Computed values

Compound; Space group; System; Theory; Theoretical lowest direct bandgap [eV]
ClNa; -; thin film exposing the (110) face, thickness ≈ 8 Å, Li substituted for the outermost Na; DFT-PBE; 4.545
O₈PbSn₃; Cmmm; -; HSE06@PBE; 1.887